r2SCAN meta-GGA run on orthorhombic Y5Ni4 (Immm, #71) finished: density = 5.80 g/cm³, energy above competing phases = 20 meV/atom, cohesive energy = 4.67 eV/atom, states at Fermi level = 0.77 per eV per atom
DFT (PBE) run on rhombohedral La2IrI2 (R-3m, #166) finished: net magnetic moment = 0.00 μB/atom
r²SCAN+rVV10 run on tetragonal NaLaSe4 (P4/nbm, #125) finished: net magnetic moment = 0.00 μB/atom
PBEsol+DMFT at 600 K run on Ba2Mn2CuAlP4 (P-4m2), double counting: following, kelvin: 600 finished: magnetic ions' share of the states at the poorer edge of the gap by DMFT, taken as 0 if there is no gap or a wide band sets it = 0.0 %
the learned potential PET-OMATPES, at its own relaxed structure and not DFT's run on monoclinic Pb2FeNbO6 (C2/m, #12) finished: volume in a learned potential, at its own relaxed structure = 15.83 Å³ per atom, formation energy in a learned potential, at its own relaxed structures = -1.865 eV per atom, energy above rivals in a learned potential, at its own relaxed structures = 45 meV per atom
r²SCAN+rVV10 run on tetragonal ordered CsI0.8Cl0.2 (P4/mmm, #123) finished: volume = 44.1 Å³/atom
HSE06 hybrid DFT run on N2S3Cl2 (P1) finished: calculated least direct gap = 2.23 eV
r2SCAN meta-GGA run on hexagonal KLaNbMoO6 (P63/mmc, #194) finished: formation energy = -2.78 eV/atom
DFT (PBE) run on tetragonal Cu2WSe4 (I-42m, #121) finished: volume = 27.2 Å³/atom
r²SCAN+U run on hexagonal CsNiCl3 (P63/mmc, #194) finished: density = 3.65 g/cm³, energy above competing phases = -57 meV/atom
r2SCAN meta-GGA run on LuNiGe (Pnma) finished: density = 10.22 g/cm³, energy above competing phases = -54 meV/atom, cohesive energy = 5.12 eV/atom, states at Fermi level = 0.45 per eV per atom
DFT (PBE) run on K2CaVCl6 (P21/c) finished: volume = 26.8 Å³/atom
r2SCAN meta-GGA run on rhombohedral MnCuGe (R3m, #160) finished: formation energy = 0.01 eV/atom
r2SCAN meta-GGA run on monoclinic CoNi5Ga (Cm, #8) (remark: the magnetic order is undecided) finished: largest atomic moment = 1.98 μB, magnetisation = 0.66 T, size of the spin polarisation at Fermi level = 67 %, lead of parallel spins over the best other order = 4 meV per magnetic atom
r2SCAN meta-GGA run on cubic Os2TiSi (Fm-3m, #225) finished: bulk modulus = 299 GPa
DFT (PBEsol) run on tetragonal Ti5SiAs2 (I4/mcm, #140) finished: density = 5.79 g/cm³, states at Fermi level = 0.87 per eV per atom